Simulation summary

r²SCAN on r²SCAN+rVV10 geometries predicts that a Si atom (in C2H6ClSi; bonded to 2 C and Cl, and to O of the surface) of the adsorbed product of the step O-H* + SiMe3Cl → O-SiMe2Cl* + CH4 on SiO2 (amorphous, 4.1 surface OH per nm²) (coverage = 0.69/nm2) (remark: one small patch, and a learned potential made the glass; the surface is metastable, as it has a lower form; the product may have lower forms) has an atoms-in-molecules (AIM) charge on Si in the ground state of 2.92 e, a final-state partial charge on Si from Bader analysis, including the charge of the core hole of 2.32 e and an increase in the adsorbate's Bader electron population with the core hole (an overestimate of the charge transfer) of 0.21. r2SCAN gives silicon on a ruthenium site at a coherent twin boundary (CTB) on (10-11) in Ru in P63/mmc a Bader charge of Si on the tighter site in the fault plane of 0.40 e, a distance from Si to its nearest atom, on the tighter site in the fault plane of 2.499 Å, a Q_Bader(Si), far from the fault of 0.34 e, a nearest-neighbor distance of Si far from the fault of 2.644 Å and a defect relaxation volume away from the fault, in the bulk-like region of -0.9 Å³. r²SCAN on r²SCAN+rVV10 geometries predicts that a Si atom (in SiH3; bonded to 3 H, and to Co and Si of the surface) of reacted SiH3Cl (split into SiH3 (on Co and Si) and Cl (on Co and Si)) on bare CoSi2(111), ending in a Si-Co-Si trilayer (coverage 0.91 per nm²) (remark: other products may be lower) has an atoms-in-molecules (AIM) charge on Si in the ground state of 1.83 e, a final-state partial charge on Si from Bader analysis, including the charge of the core hole of 0.80 e and an increase in the adsorbate's Bader electron population with the core hole (an overestimate of the charge transfer) of 1.07. r²SCAN on r²SCAN+rVV10 geometries predicts that a surface Si atom (bonded to H and 2 Si, and to Mo of the adsorbate; 1.5 Å below the adsorbate-free surface's top heavy atom) beside reacted MoO2Cl2 (inserted into a surface Si-Si bond) on OH/H-terminated Si(100)-(2×1) (one of each per dimer, all OH on the same side of the dimer row) (coverage = 0.85/nm2) (remark: other products may be lower) has an atoms-in-molecules (AIM) charge on Si in the ground state of 0.66 e and a final-state partial charge on Si from Bader analysis, including the charge of the core hole of -0.51 e. r²SCAN on r²SCAN+rVV10 geometries gives a surface Si atom (bonded to 3 N, and to Cl of the adsorbate; 0.4 Å below the adsorbate-free surface's top heavy atom; one of 3 alike) beside intact adsorbed BCl3 on bare β-Si3N4(0001) (coverage 0.67 per nm²) (remark: the surface is metastable, as it has a lower form; at best metastable, as a reacted form is lower) an atoms-in-molecules (AIM) charge on Si in the ground state of 2.94 e and a final-state partial charge on Si from Bader analysis, including the charge of the core hole of 2.69 e. r²SCAN on r²SCAN+rVV10 geometries gives a Si atom (in Cl4Si2; bonded to 2 Cl and Si, and to O of the surface; one of 2 alike) of reacted Si2Cl6 (split into Cl4Si2 (on Hf and O) and 2 × Cl (on Hf)) on bare (-111) surface of monoclinic HfO2 (coverage = 0.76/nm2) (remark: other products may be lower) an atoms-in-molecules (AIM) charge on Si in the ground state of 2.47 e, a final-state partial charge on Si from Bader analysis, including the charge of the core hole of 1.69 e, an increase in the adsorbate's Bader electron population with the core hole (an overestimate of the charge transfer) of 0.31 and an initial-state Si 2p3/2 CLS range over like atoms (max − min) of 0.28 eV. r²SCAN on r²SCAN+rVV10 geometries gives a Si atom (in C3H9Si; bonded to 3 C, and to As of the surface) of the adsorbed product of the step SiMe3(NMe2) → SiMe3* + NMe2* on pristine GaAs (110) facet (coverage = 0.74/nm2) (remark: the product may have lower forms) an atoms-in-molecules (AIM) charge on Si in the ground state of 2.56 e, a final-state partial charge on Si from Bader analysis, including the charge of the core hole of 1.39 e and an increase in the adsorbate's Bader electron population with the core hole (an overestimate of the charge transfer) of 0.84. r2SCAN gives a missing C atom paired with B on the C site in 4H-SiC in P63mc (4H polytype, charge -1, on the C site with 4 Si at 1.89 Å, atom: Si with 2 C at 1.89 Å and 1 B at 1.99 Å, 1.8 Å from the defect) a QTAIM atomic charge of Si in the ground state of 1.80 e and a change in Si Bader charge relative to the perfect crystal of -0.93 e. r²SCAN on r²SCAN+rVV10 geometries predicts that a Si atom (in Cl2HSi; bonded to H and 2 Cl, and to O of the surface) of reacted SiHCl3 (split into Cl2HSi (on Al and O) and Cl (on Al)) on bare (0001) surface of α-Al2O3 (coverage = 0.73/nm2) (remark: other products may be lower) has an atoms-in-molecules (AIM) charge on Si in the ground state of 2.88 e, a final-state partial charge on Si from Bader analysis, including the charge of the core hole of 2.35 e and an increase in the adsorbate's Bader electron population with the core hole (an overestimate of the charge transfer) of 0.35. r²SCAN on r²SCAN+rVV10 geometries predicts that a surface Si atom (bonded to 4 Ni and Si, and to N of the adsorbate; level with the adsorbate-free surface's top heavy atom) beside intact adsorbed HNEt2 on bare NiSi(010), in the setting Pnma, whose b is the shortest axis (coverage 0.89 per nm²) (remark: the thin slab distorts; the surface is metastable, as it has a lower form) has an atoms-in-molecules (AIM) charge on Si in the ground state of 0.74 e and a final-state partial charge on Si from Bader analysis, including the charge of the core hole of 0.00 e. r²SCAN on r²SCAN+rVV10 geometries predicts that a Si atom (bonded to 2 H and 2 Cl) of intact adsorbed SiH2Cl2 on 0.25 ML O(fcc)/Ir(111)-(2×2) (coverage = 0.98/nm2) (remark: at best metastable, as a reacted form is lower) has an atoms-in-molecules (AIM) charge on Si in the ground state of 2.72 e, a final-state partial charge on Si from Bader analysis, including the charge of the core hole of 1.78 e and an increase in the adsorbate's Bader electron population with the core hole (an overestimate of the charge transfer) of 0.59. r2SCAN gives P on the Si site paired with F on the O site in sinoite (Si2N2O) (charge -2, atom: Si with 1 F at 1.59 Å and 3 N at 1.71 to 1.72 Å, 1.6 Å from the defect) a QTAIM atomic charge of Si in the ground state of 3.13 e and a change in Si Bader charge relative to the perfect crystal of 0.00 e.